DFT results

We ran r2SCAN meta-GGA on Hf2TiSb in I4/mcm and found that its rms Fermi velocity is 2.73 10⁵ m/s.